{"formula": "amorphous SiO2 with 4.1 OH groups/nm²", "case": "surface O atom (bonded to Si, and to Ge of the adsorbate; 0.3 Å below the adsorbate-free surface's top heavy atom; one of 2 alike) beside the adsorbed product of the step O-H* + O-GeI3* → (O)2GeI2* + HI (earlier: GeI4 binds at O-H and loses I as HI), θ = 0.69 nm⁻²", "xc": "r²SCAN+rVV10", "remark": "one small patch, and a learned potential made the glass; the surface is metastable, as it has a lower form; the product may have lower forms", "O–Si bond length [Å]": 1.63, "interatomic distance of the O-Ge bond (substrate to adsorbate) [Å]": 1.76}